Computed values

compound; space group; theory; result
WPt2Ge3; Pmc21, orthorhombic; r²SCAN; "unscreened plasma energy of the conduction electrons 3.57 eV; minimum unscreened plasma energy over polarizations 2.44 eV; first (lowest) plasmon energy 19.94 eV; solar absorptance αs (opaque) 51 %; fraction of daylight transmitted by a 10-nm-thick film 22 %; bandwidth of hyperbolic dispersion 0.00 eV"
YMgAu4Ga2; R-3m, rhombohedral; r²SCAN; "unscreened plasma energy of the conduction electrons 6.00 eV; minimum unscreened plasma energy over polarizations 4.88 eV; first (lowest) plasmon energy 12.51 eV; plasmonic FOM (−Re ε/Im ε) at 633 nm 1.3; solar absorptance αs (opaque) 26 %; fraction of daylight transmitted by a 10-nm-thick film 33 %"